First-principles data

When Ag1 Ge1 Sc1 [P-62m] (at the r2SCAN equilibrium geometry) is calculated with r2SCAN + Boltzmann transport with a constant mean free path (remark: this method missed its lab check; the mean Hall coefficient's sign depends on the scattering that is assumed; the bands' parts of the mean Hall coefficient nearly cancel, so unequal scattering could change even its sign; so anisotropic that a polycrystal's value can lie far from the mean), the ordinary weak-field Hall coefficient at 295 K (negative if electron-like) (field along a) is -42.5 ×10⁻¹⁰ m³/C, the ordinary weak-field Hall coefficient at 295 K (negative if electron-like) (field along c) is 60.5 ×10⁻¹⁰ m³/C and the ordinary weak-field Hall coefficient at 295 K (negative if electron-like) (averaged over directions) is -8.15 ×10⁻¹⁰ m³/C. When the 10 O atoms (those within 4 Å of the defect) at an O vacancy holding one H (charge -1; as H on metal; the missing O was bonded to 1 In, 1 Ga and 1 Zn; nearest metals Ga at 1.7 Å, Zn at 1.9 Å, Zn at 2.9 Å, In at 3.2 Å and In at 3.6 Å) in reduced-density amorphous InGaZnO4 (ρ = 5.24 g cm⁻³) is calculated with r2SCAN (remark: not checked against measurements; a learned potential made the glass; it may ionize in a larger cell; metals trap two of the electrons, and in HSE06 such forms are almost never as stable as charge +1; without the cell's charged background, about 0.2 eV higher per unit of positive charge), the mean initial-state O 1s binding-energy shift (relative to the same atoms without the defect) is -0.12 eV. When indium on the aluminum site at the (10-10) inversion domain boundary (IDB*) in Al1 N1 [P63mc] (net charge 0 e) is calculated with PBEsol on r2SCAN geometries (remark: not checked against measurements), the segregation energy (on the site nearest the fault plane, negative if bound) is 0.072 eV and the segregation energy (on the lowest site near the fault, negative if bound) is -0.003 eV. We ran ωB97M-V/SMD//B3LYP-D4 on the aqueous-phase attack of the OH⁻ ion that cleaves the Si–N bond of Si(NHSiH3)F2-NHSiH3 (a cluster representing silicon nitride) (3 additional explicit H₂O, etchant at 1 mol L⁻¹, associative reaction path) (remark: this method missed its lab check) and found that its electronic energy of the product complex relative to the separated reactants is -156.2 kJ/mol. When the Cu–Sr pair (neutral atoms, isolated) (lowest-lying state found, taken as positive with the positive pole at Sr) is calculated with scalar-relativistic r2SCAN, the dipole moment (0.6 Å apart) is 2.82 D, the dipole moment (0.7 Å apart) is 3.40 D, the dipole moment (0.8 Å apart) is 4.23 D, the dipole moment (0.9 Å apart) is 5.00 D, the dipole moment (1 Å apart) is 5.53 D and the dipole moment (1.1 Å apart) is 5.88 D. When polar orthorhombic (Pca21) ZrO2 with In on 6.25% of the cation sites and Ta on 6.25% of the cation sites (stress-free, one quasi-random Zr28In2Ta2O64 cell, single domain, axis 1 the long one and 3 along the polarization as counted from fluorite) is calculated with r2SCAN+rVV10 (remark: not checked against measurements), the elastic constant C11 is 357 GPa, the elastic constant C22 is 382 GPa, the elastic constant C33 is 369 GPa, the elastic constant C23 is 126 GPa, the elastic constant C13 is 103 GPa and the elastic constant C12 is 141 GPa. We ran ωB97M-V/C-PCM//B3LYP-D4 on the transformation of CH3C(O)OOH plus Si(GeH3)(OSiH3)3 into CH3COOH plus Si(OGeH3)(OSiH3)3 under aqueous conditions (undissociated solutes at 1 mol L⁻¹ in pure water, no explicit solvent molecules) (remark: checked against only a few measurements) and found that its Gibbs energy of reaction at 25 °C is -471.9 kJ/mol. When the hop of a host Si atom into an adjacent Si vacancy in Si2 Ti1 [Fddd] (start-to-end distance 2.79 Å, jump vector (0.5, -0.18, 0) in units of the lattice vectors, with the short axis as a, the intermediate as b and the long axis as c) is calculated with PBEsol (remark: not checked against measurements), the energy barrier is 0.52 eV. When substitutional molybdenum (Mo_Si) in Si (charge -1, spin 1/2, about D2d symmetry, nucleus: Si with 4 Si at 2.36 Å, 6.67 Å from the atom with the most spin, mean of 8 alike) is calculated with r2SCAN on HSE06 geometries (remark: the isotropic part lacks core polarization), the isotropic ²⁹Si hyperfine coupling a is 3.41 MHz and the axial ²⁹Si hyperfine coupling b (A∥ = a + 2b) is 0.05 MHz. When the oxygen self-interstitial (O_i) in monoclinic HfO2 (charge -1, spin 1/2, about C1 symmetry, nucleus: Hf with 8 O at 2.05 to 2.32 Å, 2.18 Å from the atom with the most spin) is calculated with r2SCAN on HSE06 geometries (remark: this charge is never the stable one), the net spin on the atom (in its Voronoi cell) is -0.012 electrons. When an O atom (in H5HfO3Si; bonded to Si and Hf) of the adsorbed product of the step Hf-O-H* + SiH3(NiPr2) → Hf-O-SiH3* + HNiPr2 (earlier: HfCl4 binds at O-H and loses Cl as HCl, then H2O replaces the grafted group's Cl with OH, releasing HCl (three times)) on α-cristobalite SiO2(101) surface with 4.9 single silanol groups per nm² (adsorbed at a surface density of 0.61 × 10¹⁴ per cm²) is calculated with HSE06 ΔSCF on r2SCAN+rVV10 geometries (remark: its lab check passed, but had no case like this; the product may have lower forms), the core-level O 1s binding energy (from the vacuum level of the adsorbate-free surface, calibrated to one measured line) is 537.09 eV and the core-level O 1s binding-energy shift (relative to the substrate's own line) is -0.86 eV. When an 8-layer stack of BN in Ab Bc Ca Ab Bc Ca Ab Bc stacking (sites lettered from the bottom, anions in capitals) is calculated with HSE06 on r2SCAN+rVV10 geometries (remark: not checked against measurements), the theoretical band gap is 4.9 eV. When near-surface outward diffusion of atomic H in the Al-terminated Al3Ti(110) slab (1.4 at./nm² of H, subsurface-to-surface migration between the most stable sites, starting depth up to 2.15 Å, not corrected for tunneling) is calculated with rev-vdW-DF2 + harmonic transition-state theory (remark: not checked against measurements), the log10 of the rate constant in s⁻¹ (200 °C) is 10.1, the log10 of the rate constant in s⁻¹ (300 °C) is 10.6 and the log10 of the rate constant in s⁻¹ (400 °C) is 11.0. We ran PBE0-D3(BJ)//ωB97X-D3(BJ) on the gas-phase dissociation Cu(nacnac)(NH3) → Cu(nacnac) + NH3 (nacnac: N,N'-dimethyl-2,4-pentanediiminato) (remark: not checked against measurements) and found that its bond dissociation energy at 0 K is 0.74 eV. We ran PBE0-D3(BJ)//ωB97X-D3(BJ) on the gas-phase dissociative electron attachment e⁻ + IrH2Cl → IrHCl⁻ + H (remark: not checked against measurements; includes a large, rough spin-orbit shift) and found that its thermochemical threshold energy at 0 K is 0.42 eV. We ran CCSD(T)//ωB97X-D3(BJ) on the gas-phase dissociation SiH(vinyl) → Si(vinyl) + H (remark: not checked against measurements) and found that its bond dissociation energy at 0 K is 3.23 eV. We ran a collision-limit estimate on r2SCAN-D4//PBE0-D3(BJ) on the gas-phase reaction MoBr5 → MoBr4 + Br (remark: not checked against measurements) and found that its log10 of an upper bound on the high-pressure rate constant in s⁻¹ (200 °C) is 0.7, its log10 of an upper bound on the high-pressure rate constant in s⁻¹ (300 °C) is 3.3 and its log10 of an upper bound on the high-pressure rate constant in s⁻¹ (400 °C) is 5.1. When o-ZrO2:Ce (Pca2₁, 12.5% of cations) with the dopants filling successive neighbouring cation planes stacked along [100] (Zr28Ce4O64 cell relaxed to zero stress, spatially uniform P reversal passing through the tetragonal configuration) is calculated with HSE06 on r2SCAN+rVV10 geometries, the theoretical band gap (at the transition state) is 4.0 eV. When wurtzite Al0.75Sc0.25N with Ga on 8.33% of the cation sites ((0001) film at +2% biaxial strain, one quasi-random Al32Sc12Ga4N48 cell, uniform polarization reversal through the layered hexagonal structure) is calculated with r2SCAN, the spontaneous polarization (half the charge switched along c) is 106.5 μC/cm². When h-BN-like GaN with 33.3% Yb substitution on the cation sublattice, layers constrained to be planar (zero stress, one Ga32Yb16N48 special quasirandom structure (SQS)) is calculated with LDA (remark: not checked against measurements), the energy relative to the wurtzite phase is 223.4 meV per formula unit. We ran LDA on wurtzite Zn0.67Mg0.33O:Li (4.17% of cation sites) with compensating O vacancies (2.08% of O sites) (no applied stress, one SQS realization with cell contents Zn30Mg16Li2O47, uniformly poled (one domain)) (remark: the same calculation in r2SCAN+rVV10 missed its lab check) and found that its piezoelectric constant d33 is 17.0 pm/V, its piezoelectric constant d31 is -7.7 pm/V, its piezoelectric constant d15 is -11.7 pm/V and its piezoelectric constant d33,f of a clamped film (along c) is 8.14 pm/V. When polar orthorhombic (Pca21) HfO2 with Yb on 6.25% of the cation sites and compensating vacancies on 1.56% of the O sites (zero stress, one Hf30Yb2O63 special quasirandom structure (SQS)) is calculated with r2SCAN+rVV10, the mean Born effective charge of Yb is 3.86 e, the mean Born effective charge of Hf is 5.17 e and the mean Born effective charge of O is -2.58 e. When an isolated pair of neutral B and Te atoms (lowest electronic state found, relative to the separate atoms) is calculated with scalar-relativistic MP2 (remark: not checked against measurements), the interaction energy (1.6 Å apart) is -1.533 eV and the interaction energy (1.8 Å apart) is -3.723 eV. We ran optB88-vdW//rev-vdW-DF2 on the reaction Mo((CH3)3CN)2(N(CH3)2)2* → Mo((CH3)3CN)2(CH3NCH2)(N(CH3)2)* + H* on Mo(110) precovered with 1.7 N(CH3)2 per nm² (1.75 nm² cell) (remark: the same calculation in rev-vdW-DF2 missed its lab check on clean surfaces' barriers) and found that its activation barrier from the adsorbed reactant is 0.65 eV, its energy of the transition state relative to the gas-phase reactant is -3.59 eV and its energy of the transition state less that on the clean surface, both relative to the gas is 0.60 eV.